First-principles data

* hexagonal Hf2 S1 in P63/mmc, substitutional Sr on the Hf site, 1 out of 16: MACE-MPA-0 (machine-learned potential) substitution energy E_sub 2.07 eV
* orthorhombic ordered Hf0.5Zr0.5Ge in Pmc21, substitutional As on the Ge site (next to 2 Ge, 4 Hf and 3 Zr), 1 out of 16: r2SCAN meta-GGA substitution energy E_sub -0.06 eV
* tetragonal O2 Sb1 Sc2 in I4/mmm, substitutional Ge on the Sb site, 1 out of 5: HSE06 hybrid DFT substitution energy E_sub 0.84 eV
* orthorhombic Co1 Ge2 Ni5 in Pbam, substitutional Si on the Ge site, 1 out of 8: AM05 (remark: doubtful: it includes the strain energy of another functional's geometry) substitution energy E_sub -0.79 eV
* tetragonal Ag1 As1 Ga2 Se2 in I-4m2, substitutional Sn on the Ga site, 1 out of 10: SOGGA (remark: doubtful: it includes the strain energy of another functional's geometry) substitution energy E_sub 1.06 eV
* Y3AlO in R-3m, Fe substituting for Al, 1 in 7: r2SCAN meta-GGA substitution energy E_sub 1.43 eV
* monoclinic Mo3 S5 Se3 Ti1 in Cm, substitutional In on the Mo site (site 3 of 3), 1 out of 6: rVV10 substitution energy E_sub 3.10 eV
* tetragonal Nb2 Pd1 in P4/nmm, substitutional Li on the Pd site, 1 out of 8: DFT (PBEsol) substitution energy E_sub 1.04 eV
* tetragonal Bi1 Cu2 La1 O2 Se2 in P4mm, substitutional In on the Bi site, 1 out of 4: r2SCAN meta-GGA substitution energy E_sub 0.07 eV
* rock-salt YN in Fm-3m, As substituting for N, 1 in 27: PET-OMat-S (machine-learned potential) substitution energy E_sub 3.07 eV
* hexagonal Al2 Rh1 Zr6 in P-62m, substitutional Si on the Al site, 1 out of 6: DFT (PBEsol) substitution energy E_sub -1.03 eV
* trigonal Ge1 Si4 Sn1 in P-3m1, substitutional In on the Sn site, 1 out of 6: HSE06 hybrid DFT substitution energy E_sub 0.28 eV